{"compound": "Rb₂ReF₆", "space_group": "P3̄m1", "method": "PBEsol", "ΔHf [eV/atom]": -2.48}
{"compound": "OsNi12Ga3", "space_group": "P4/mmm", "method": "PBEsol", "ΔHf [eV/atom]": -0.22}
{"compound": "Ag₈Ga", "space_group": "I4/mmm", "method": "PBEsol", "ΔHf [eV/atom]": -0.02}
{"compound": "MgBeCd₄S₆", "space_group": "Cm", "method": "HSE06", "ΔHf [eV/atom]": -0.93}
{"compound": "TaZrTi₂O₈", "space_group": "P422", "method": "PBEsol", "ΔHf [eV/atom]": -3.10}
{"compound": "Ga₄B₃N₇", "space_group": "R3m", "method": "HSE06", "ΔHf [eV/atom]": -0.45}
{"compound": "Hg₃SSe₂", "space_group": "P3m1", "method": "r²SCAN", "ΔHf [eV/atom]": -0.22}
{"compound": "VPd", "space_group": "P4/mmm", "method": "SCAN", "remark": "doubtful: it includes the strain energy of another functional's geometry", "ΔHf [eV/atom]": -0.26}
{"compound": "TaPd₃Si₅", "space_group": "Imm2", "method": "MS-PBEl", "remark": "doubtful: it includes the strain energy of another functional's geometry", "ΔHf [eV/atom]": -0.13}
{"compound": "uranium diantimonide (USb₂)", "space_group": "Pnma", "method": "PET-OMat-S (machine-learned potential)", "ΔHf [eV/atom]": -0.23, "experimental value": "USb2 (P4/nmm): formation enthalpy = -176 kJ/mol (298 K)"}
{"compound": "Hf₃RhCo₄Ir₄", "space_group": "P2/m", "method": "HSE06", "remark": "doubtful: it includes the strain energy of another functional's geometry", "ΔHf [eV/atom]": -0.72}
{"compound": "Pb₂Si₃C₂Ge₃", "space_group": "R3m", "method": "PET-MAD-S 1.6 (machine-learned potential)", "ΔHf [eV/atom]": 0.53}
{"compound": "Y₄AuAsSe₂", "space_group": "Imma", "method": "PBEsol", "ΔHf [eV/atom]": -1.49}
{"compound": "PbMoF6", "space_group": "R-3m", "method": "RPA@r2SCAN", "ΔHf [eV/atom]": -2.45}
{"compound": "Ta₃Y₂S₆", "space_group": "R32", "method": "PBEsol", "ΔHf [eV/atom]": -1.38}
{"compound": "AuIn₂SnBi", "space_group": "P3m1", "method": "PET-OMat-S (machine-learned potential)", "ΔHf [eV/atom]": -0.05}